[DD-r²SCAN] wurtzite AlN (P63mc), interstitial O, net spin 1 μB at charge -1 and 0 μB at charge -2, in a metastable form at charge -1 (remark: one charge is never the lowest (negative U)): generalised configuration coordinate offset ΔQ between the -1 and -2 charge states = 2.42 amu^½ Å, largest atomic displacement between the -1 and -2 charge states = 0.35 Å
[HISS] 4H-SiC (P63mc, hexagonal), Cl incorporated on the C sublattice neighboring vanadium incorporated on the Si sublattice, on the quasi-cubic site of C and the quasi-cubic site of Si, net spin 2 μB at charge +2 and 3 μB at charge +1 (remark: the spin is unsure): generalised configuration coordinate offset ΔQ between the +2 and +1 charge states = 1.60 amu^½ Å, largest atomic displacement between the +2 and +1 charge states = 0.28 Å
[r2SCAN] alpha-Al2O3 (R-3c, rhombohedral), Hf incorporated on the Al sublattice neighboring a H interstitial defect, spin-polarized, total moment 0 μB at charge state 0 and 1 μB at charge state -1: generalised configuration coordinate offset ΔQ between the 0 and -1 charge states = 1.26 amu^½ Å, largest atomic displacement between the 0 and -1 charge states = 0.12 Å
[HSE06] N_O near the a-HfO2/a-InGaZn4O7 interface, distance to interface 2 = 0.8 Å, in a-InGaZn4O7, nearest neighbors 1 × Hf, 1 × In, 2 × Zn (remark: one site in one model; the glass itself may hold the carrier; includes a wider rearrangement of the stack; not converged with the cell's size; this method missed its lab check; includes rebonding): mass-weighted structural difference between the equilibrium geometries in charge states +4 and -1 = 35.9 amu^½ Å
[HSE06] InGaZnO4 (P2/m, monoclinic), Ga-on-Zn antisite neighboring a missing In atom, cation-ordered structure, In site coordinated by 6 O, average distance 2.19 Å, total magnetic moment 1 μB for q = -1 and 0 μB for q = -2: generalised configuration coordinate offset ΔQ between the -1 and -2 charge states = 2.94 amu^½ Å, largest atomic displacement between the -1 and -2 charge states = 0.19 Å
[r2SCAN] quartz-type GeO2, missing O atom, spin-polarized, total moment 0 μB at charge state +2 and 1 μB at charge state +1 (remark: one charge is never the lowest (negative U)): generalised configuration coordinate offset ΔQ between the +2 and +1 charge states = 12.52 amu^½ Å, largest atomic displacement between the +2 and +1 charge states = 1.28 Å
[DD-r²SCAN] monoclinic ZrO2 (P21/c), C on O's site, on the O site with 3 Zr neighbours at a mean 2.09 Å, net spin 1 μB at charge +5 and 0 μB at charge +4, in a metastable form at charge +4 (remark: it has rearranged away from the named sites; one charge is never the lowest (negative U)): generalised configuration coordinate offset ΔQ between the +5 and +4 charge states = 3.14 amu^½ Å, largest atomic displacement between the +5 and +4 charge states = 0.29 Å
[r2SCAN] HfSiO4 (I41/amd), Sc on Hf's site, net spin 1 μB at charge 0 and 0 μB at charge -1 (remark: the same atoms are lower as another defect; depends on the cell's size): generalised configuration coordinate offset ΔQ between the 0 and -1 charge states = 0.42 amu^½ Å, largest atomic displacement between the 0 and -1 charge states = 0.01 Å